Calculated properties

MnCoO4 (space group C2/m, #12) by r2SCAN+D3(BJ) => magnetic moment 0.67 μB per atom
HfCo2Ga5 (space group I4/mmm, #139), (100) surface, t_film = 5.9 Å by DFT-PBEsol => magnetic moment 0.13 μB per atom
Sc6IrCo5 (space group Cmmm, #65), (010) surface, t_film = 6.6 Å by vdW-DF-cx (remark: doubtful) => magnetic moment 0.05 μB per atom
CoNiSi (space group Pnma), (110) surface, 8.8 Å film by DFT-PBEsol => magnetic moment 0.08 μB per atom